According to DFT (r2SCAN), Pd diffusion along the Σ5 (310)[001] symmetric tilt grain boundary in fcc Au (remark: this method missed its lab check) has a migration energy of the Pd–vacancy pair on Au sites along [001] of 0.75 eV and a migration energy of the Pd–vacancy pair on Au sites along [1-30] of 0.78 eV.